formula	symmetry	system	observed	functional	result
beta-Zr	-	-	a = 3.62 Å (β, bcc, phase stable above 867 C), density = 6.44 g/cm³ (β, bcc, high-temperature phase)	r²SCAN	length of lattice vector a 3.580 Å; density 6.605 g/cm3; mean nearest-neighbor separation 3.100 Å; shortest Zr nearest-neighbor distance 3.100 Å
Mg₂CdZnO₄	Pm, #6	+3.38% shear strain between [001] and [010]	-	PBEsol	calculated energy band gap 1.06 eV
GeSi₃O₈	C2, #5	-	-	B3LYP	calculated minimum direct band gap 6.940 eV
rutile SnO₂	P4₂/mnm, #136	+1% biaxial strain in the (001) plane	-	MACE-MPA-0 (machine-learned potential)	lowest zone-centre optic mode frequency (negative when imaginary) 120.7 cm-1